| compound | symmetry | case | method | remark | result | experimental value |
|---|---|---|---|---|---|---|
| Li8BaZn | R-3m | - | r2SCAN | - | average volume per atom 24 Å³ per atom | - |
| HfGe2Te5 | Cmcm | - | r²SCAN+rVV10 | - | highest hole effective mass in any crystal direction 6.91 m_0; splitting between the top two valence bands at the VBM 0.48 eV; minimum energy separation to the next conduction band for states near the CBM 0.27 eV; closest approach in energy of the top valence band to the next lower band around the VBM 0.33 eV; energy separation between the CBM and the opposite-spin conduction band edge 0.00 eV; depth of the highest opposite-spin valence state below the valence band maximum 0.00 eV | - |
| Pd3CdH | Pm-3m | - | r2SCAN | - | E_f -0.3 eV atom⁻¹ | - |
| Cs2As2P | Fmmm | - | r²SCAN+rVV10 | - | average volume per atom 38 Å³ per atom | - |
| Hf2ZrS6 | C2/m | - | r²SCAN, of the electrons alone, at long wavelengths | - | refractive index n 2.680; birefringence magnitude 0.887 | - |
| Ta3O6N | Cc | - | HSE06 | - | calculated min. direct gap 3.23 eV | - |
| CaCu5-type ThFe5 | - | - | r2SCAN | - | degree of spin polarization of the current 10 %; smallest principal plasma frequency 4.03 eV; largest principal plasma frequency 4.10 eV; resistivity scaling figure of merit ρ_0 × λ 12.5 10⁻¹⁶ Ω m²; ρλ figure of merit along the optimum axis 11.8 10⁻¹⁶ Ω m²; ρ_0λ along the worst transport axis 14.2 10⁻¹⁶ Ω m² | - |
| CuCd2I5 | Cmcm | - | r²SCAN+rVV10 | - | conduction-band effective mass 0.73 m_0 | - |
| Li2CoO2F | P-3m1 | - | r²SCAN+U | - | E_f -2.2 eV atom⁻¹ | - |
| Th2CuSi3 | P-6m2 | - | PBEsol | - | ρ(300 K) 15 μΩ·cm | - |
| Ta2Si2C3P2 | P-3m1 | - | r²SCAN+rVV10 | - | solar absorptance α_s (flat surface) 57 %; quasi-static Q_LSPR (−ε_1/ε_2) at 633 nm 0.00; 633 nm reflectivity 43 % | - |
| Ta2Si | I4/mcm | - | r2SCAN | - | calculated bandgap energy 0.0 eV | band gap 0 eV (metallic, no gap) |
| Cs2HfOSe2 | Cmcm | - | r²SCAN+rVV10 | - | net spin moment 0.0 μB/atom | - |
| BaNbN2 | P4/nmm | - | r²SCAN+rVV10 | - | E_f -1.2 eV atom⁻¹ | - |
| Sr3Co4Ge4 | I-43m | - | r2SCAN | - | ρ 6.22 g/cc; atomization energy per atom 3.96 eV atom⁻¹; total DOS at the Fermi energy 0.271 per eV per atom | - |
| LiBO2 | I-42d | - | r²SCAN, for one domain at 0 K | - | magnitude of d_33 along [001] 0.0 pC/N | - |
| TiTaB2 | P-1 | no spin | r2SCAN | - | E_f -0.9 eV atom⁻¹ | - |
| PbSb2O6-type CaSb2O6 | P-31m | - | HSE06 | - | calculated min. direct gap 5.06 eV | - |
| Ni3Cu10Zn9Ga4 | R-3m | - | r2SCAN | - | net spin moment 0.0 μB/atom | - |
| LaAuAs2 | P21/m | - | r2SCAN | - | average volume per atom 23 Å³ per atom | - |
| SeIBr2 | Imm2 | - | r2SCAN | - | ρ 4.19 g/cc; energy above the convex hull of competing phases 105 meV atom⁻¹; atomization energy per atom 1.61 eV atom⁻¹; total DOS at the Fermi energy 0.14 per eV per atom | - |
| AcTaO4 | P21/c | - | HSE06 | - | calculated min. direct gap 5.13 eV | - |
| layered LiRhO2 | R-3m | - | r2SCAN | - | E_f -1.4 eV atom⁻¹ | - |
| LaNbO4 | C2/c | temperature: 300 | Boltzmann equation in PET-MAD, on a structure that the potential relaxed and DFT didn't | - | wave-like tunneling fraction of κ_L at room temperature from the Boltzmann transport equation with a machine learning potential 13 %; Γ_4ph/Γ_total of heat-carrying modes (300 K, BTE, ML potential) 14 %; κ-weighted median phonon MFP (MLIP, BTE, 300 K) 7.5 nm | - |
| Mg2Pt2B | P4/mbm | - | PBEsol | - | ρ 10.07 g/cc; total DOS at the Fermi energy 0.29 per eV per atom | - |
| Cs2AgAlP2 | Ibam | - | r²SCAN+rVV10 | - | calculated bandgap energy 1.3 eV | - |
| NaMnBi | P6_3mc | - | r²SCAN+rVV10 | - | average volume per atom 25 Å³ per atom | - |
| Sr2Ge | Fm-3m | temperature: 300 | Boltzmann equation in PET-MAD, on a structure that the potential relaxed and DFT didn't | - | wave-like tunneling fraction of κ_L at room temperature from the Boltzmann transport equation with a machine learning potential 3 %; Γ_4ph/Γ_total of heat-carrying modes (300 K, BTE, ML potential) 8 %; κ-weighted median phonon MFP (MLIP, BTE, 300 K) 28.9 nm | - |
| SrInGaTe4 | I222 | - | HSE06 | - | calculated min. direct gap 1.54 eV; ρ 5.35 g/cc; energy above the convex hull of competing phases 23 meV atom⁻¹ | - |
| LuCd2Sn | P4/mmm | - | r²SCAN+rVV10, for the best-conducting or the mean polarisation | above a zero of ε1 at 1.14 eV that is too damped to count | energy of the first plasmon for the polarisation of highest conductivity or averaged over polarisations 12.65 eV | - |
| Sr2Bi | I4/mmm | - | r²SCAN+rVV10 | - | net spin moment 0.0 μB/atom | - |
| NbO2I | Pnma | - | r²SCAN+D4 | - | ρ 5.34 g/cc; energy above the convex hull of competing phases -18 meV atom⁻¹ | - |